First-principles data

Calculations on the band of the wag of BH2 bonded to Ge and Si (mixed with the Ge-B stretch of BH2 bonded to Ge and Si; bend of SiH bonded to B and two Si; the lower in wavenumber of 2 such; one mode per cell) at the reacting site after the step BH3(g) → BH2* + H* (at the two atoms of one dimer (bare Si and bare Ge)) on otherwise H-passivated Si(001)-(2×1) surface (lateral cell size 2.4 nm²) with r2SCAN+rVV10 (remark: the product may have lower forms) yield a contrib. of named motion to band of 42 %.
With r2SCAN+rVV10, we obtain for the band of the Hf-N stretch of NH2 bonded to Hf and N (mixed with the skeletal bend at NH bonded to Hf and N; one mode per cell) at the reacting site after the step O-HfCl3* + N2H4 → O-HfCl2(NHNH2)* + HCl (earlier: HfCl4 binds at O-H and loses Cl as HCl) on α-cristobalite SiO2(101) with 4.9 single silanols per nm² (1.6 nm² cell) (remark: the product may have lower forms; less sure, as it couples to atoms that were held) a contrib. of named motion to band of 53 %.